DFT-r2SCAN predicts that Nb₂Pb₄O₉ (P3̄m1) (under 2 GPa pressure) has a volume strain εV of -2.154 %. DFT-r2SCAN predicts that AlBiTi₂O₆ (P4/mmm) (under 7.5 GPa pressure) has a volume strain εV of -3.606 %. DFT-PBEsol predicts that LaCu2 (P6/mmm) (at 3 GPa) has a volume strain εV of -3.882 %. DFT-PBEsol gives GeTeO₄ (Cmmm) (under 20 GPa pressure) a volume strain εV of -8.169 %.